Simulation summary

crystal	space group	functional	reflectivity (450 nm) [%]	reflectivity (550 nm) [%]	reflectivity (633 nm) [%]	reflectivity (650 nm) [%]
Nb₄InAlC₂	P6̄m2, hexagonal	r2SCAN	48	46	43	44